First-principles data

formula  symmetry  case  functional  least pitch of two waveguides at 2000 nm [nm]
CsCdP  P63/mmc  gap: HSE06, wavelength: 2000, height: 310  MPB, on r2SCAN with the gap of HSE06  1536
rhombohedral HgZnSeS  R3m  gap: HSE06, wavelength: 2000, height: 310  MPB, on r2SCAN+rVV10 with the gap of HSE06  1905